r²SCAN predicts that HfNi4Ir [F-43m] has a Vzz(Hf) of 0.00 ×10²¹ V/m², a Vzz(Ni) of 1.39 ×10²¹ V/m², a η of the EFG at Ni of 0.00, a magnitude of CQ(Ni) of 5.45 MHz, a max. NQR freq. (Ni) of 2.72 MHz and a Vzz(Ir) of 0.00 ×10²¹ V/m².
r2SCAN+rVV10 gives monoclinic GaAgTe₃ [C2/c, No. 15] a Vzz(Ag) of -11.4 ×10²¹ V/m² and a η of the EFG at Ag of 0.16.
r²SCAN gives monoclinic Co₂Y₂Si₂C [C2/m, No. 12] a Vzz(Y) of -2.03 ×10²¹ V/m², a η of the EFG at Y of 0.53, a Vzz(Co) of 3.71 ×10²¹ V/m², a η of the EFG at Co of 0.55, a magnitude of CQ(Co) of 37.7 MHz and a max. NQR freq. (Co) of 7.82 MHz.
r²SCAN gives orthorhombic IrRhSr₂ [Amm2, No. 38] a Vzz(Rh) of 7.94 ×10²¹ V/m² and a η of the EFG at Rh of 0.49.
r²SCAN gives EuGa2(SeO3)4 [P2/m] a Vzz(Eu) of 5.48 ×10²¹ V/m², a η of the EFG at Eu of 0.99, a magnitude of CQ(Eu) of 120 MHz and a max. NQR freq. (Eu) of 31.7 MHz.
r2SCAN+rVV10 predicts that cubic GdLiCs₂At₆ [Fm-3m, No. 225] has a Vzz(Cs) of 0.00 ×10²¹ V/m², a Vzz(Li) of 0.00 ×10²¹ V/m², a Vzz(Gd) of 0.00 ×10²¹ V/m², a Vzz(At) of 32.8 ×10²¹ V/m² and a η of the EFG at At of 0.00.
r²SCAN predicts that hexagonal AlGaSr [P-6m2, No. 187] has a Vzz(Sr) of -0.95 ×10²¹ V/m², a η of the EFG at Sr of 0.00, a magnitude of CQ(Sr) of 7.01 MHz, a max. NQR freq. (Sr) of 1.17 MHz, a Vzz(Ga) of 5.24 ×10²¹ V/m² and a η of the EFG at Ga of 0.00.
r²SCAN gives monoclinic InCa₂N₂ [C2/m, No. 12] a Vzz(In) of -19.9 ×10²¹ V/m², a η of the EFG at In of 0.67, a magnitude of CQ(In) of 372 MHz and a max. NQR freq. (In) of 59.7 MHz.